{"formula": "CdMgSe2", "sg": "#123", "xc": "HSE06 hybrid DFT", "calculated minimum direct energy gap [eV]": 1.431}
{"formula": "Ba3Ti2O7", "sg": "#42", "case": "uniaxially strained by -1.5% along [010]", "xc": "rigid-ion Morse (force field)", "remark": "doubtful", "volume per atom [A^3/atom]": 14.2}
{"formula": "Ti3MoAl2", "sg": "P-3m1", "xc": "MS-PBEl", "DOS within ~0.2 eV of E_F [states/eV per atom]": 0.407}
{"formula": "MoOBr2I2", "sg": "C2/m", "case": "-0.75% biaxial strain in the (001) plane", "xc": "rVV10", "calculated E_gap [eV]": 0.00}
{"formula": "PbSnS2", "sg": "#160", "xc": "DFT-LDA", "remark": "without LO-TO splitting", "highest phonon wavenumber at q = 0 (without LO–TO splitting) [cm⁻¹]": 240}
{"formula": "HfZrNbTe6", "sg": "P3m1", "case": "-0.8% biaxial strain in the (0001) plane", "xc": "vdW-DF3-opt2", "DOS within ~0.2 eV of E_F [states/eV per atom]": 0.483}
{"formula": "Cr3Si", "sg": "#225", "case": "constrained to the Co3Si lattice", "xc": "r2SCAN meta-GGA", "remark": "doubtful", "frequency of the lowest Γ-point optical mode (negative values denote imaginary frequencies) [cm⁻¹]": 286.8}
{"formula": "CuNiSb", "sg": "#129", "xc": "vdW-DF2", "E_f [eV atom⁻¹]": 0.01}
{"formula": "SrZn5", "sg": "P6/mmm", "xc": "vdW-DF-cx", "E_f [eV atom⁻¹]": -0.22}
{"formula": "beta-BeO", "case": "-1.2% isotropic strain within the (100) plane", "xc": "Tersoff (force field)", "energy relative to the unstrained structure [meV/atom]": 3.486, "average in-plane normal stress (+ tensile, − compressive) [GPa]": -5.948}
{"formula": "EuIn2O4I", "sg": "#123", "xc": "HSE06 hybrid DFT", "largest atomic spin magnetic moment [Bohr magnetons]": 6.001}
{"formula": "Cd3HgS3Te", "sg": "#156", "xc": "r2SCAN meta-GGA", "volume per atom [A^3/atom]": 27.8}
{"formula": "Mg6PbO8", "sg": "#225", "xc": "PBEsol+D3(BJ)", "remark": "doubtful", "orientationally averaged effective hole mass (harmonic average) [m₀]": 1.382}
{"formula": "Re2S2TeSe", "sg": "Imm2", "xc": "vdW-DF3-opt1", "volume per atom [A^3/atom]": 20.0}
{"formula": "In3AlSb2As2", "sg": "#5", "xc": "r2SCAN meta-GGA", "orientationally averaged effective hole mass (harmonic average) [m₀]": 0.085}
{"formula": "RhPt2Zn", "sg": "#65", "case": "-1.5% isotropic strain within the (001) plane", "xc": "PET-OMat-S (machine-learned potential)", "frequency of the lowest Γ-point optical mode (negative values denote imaginary frequencies) [cm⁻¹]": 63.29}
{"formula": "MgTiAuZn", "sg": "#216", "case": "constrained to the MgZrAuZn lattice", "xc": "PBEsol+SOC", "frequency of the lowest Γ-point optical mode (negative values denote imaginary frequencies) [cm⁻¹]": 79.44}
{"formula": "RbGaC2O6", "sg": "#148", "xc": "AFQMC", "cohesive energy of the solid [eV atom⁻¹]": 5.286}
{"formula": "Pb3Si5", "sg": "#121", "xc": "vdW-DF3-opt2", "volume per atom [A^3/atom]": 27.4}
{"formula": "ScCu5", "sg": "#216", "xc": "DFT-LDA", "E_f [eV atom⁻¹]": -0.17}
{"formula": "TaCu3", "sg": "#123", "case": "constrained to the FeCu3 lattice", "xc": "LDA (VWN)", "DOS within ~0.4 eV of E_F [states/eV per atom]": 1.307}
{"formula": "SrHgAsI", "sg": "#166", "xc": "r²SCAN+D3(BJ)", "remark": "doubtful", "c-axis length [Å]": 43.77}
{"formula": "Ba2MgAl7", "sg": "#115", "xc": "OFR2", "E_f [eV atom⁻¹]": -0.28}
{"formula": "PbCd3SeTe3", "sg": "Pmm2", "xc": "DD-r²SCANH", "calculated minimum direct energy gap [eV]": 2.548}
{"formula": "awaruite (Ni3Fe)", "case": "uniaxially strained by -3% along [110]", "xc": "OFR2", "DOS within ~0.2 eV of E_F [states/eV per atom]": 0.707, "Fermi velocity averaged over the Fermi surface [10⁵ m/s]": 3.177, "spin polarization ratio near the Fermi energy [%]": -58.32, "largest atomic spin magnetic moment [Bohr magnetons]": 2.935, "lab value": "unstrained Ni3Fe (Pm-3m): ordered moment 3 μB (for Fe, ordered alloy, approximate value, neutron scattering)"}
{"formula": "BeMgCd2Te4", "sg": "#8", "xc": "WC", "calculated E_gap [eV]": 1.24}
{"formula": "Ga4P2AsSb", "sg": "#115", "xc": "r2SCAN meta-GGA", "calculated E_gap [eV]": 0.88}
{"formula": "TaW3Mo4", "sg": "#47", "xc": "PET-OMat-S (machine-learned potential)", "volume per atom [A^3/atom]": 16.2}
{"formula": "TaMoPt4", "sg": "#47", "xc": "DFT (PBEsol)", "remark": "without LO-TO splitting", "highest phonon wavenumber at q = 0 (without LO–TO splitting) [cm⁻¹]": 199}
{"formula": "Sr2GeO4", "sg": "#11", "case": "at p = 4 GPa", "xc": "r2SCAN meta-GGA", "volume per atom [A^3/atom]": 14.8}
{"formula": "La2CuSbS5", "sg": "Ima2", "xc": "HSE06 hybrid DFT", "volume per atom [A^3/atom]": 21.5}
{"formula": "In3YSb2S6", "sg": "Cm", "xc": "HSE06 hybrid DFT", "⟨d_NN⟩ (S site, 6-fold coordination) [Å]": 3.073}